According to PBE+U, Al3FeO8Sr2 (space group P21) has a maximum local spin moment of 4.220 μ_B.
According to HSE06@PBE, Au3Rb3Sb2 (space group R-3m) (uniaxially strained by -1.5% along [0001]) has a computed lowest direct bandgap of 1.625 eV.